formula  symmetry  system  functional  mean atomic volume [Å³/atom]
Pd5TlSb  P4/mmm  -  r²SCAN  17.6
TlBiGeS₄  P2₁/c  -  r2SCAN+rVV10  25.5
SrPd₂AuZn₂  Imma  -  r²SCAN  18.7
NiBeSi  Pnma  no spin  GGA-PBE  10.4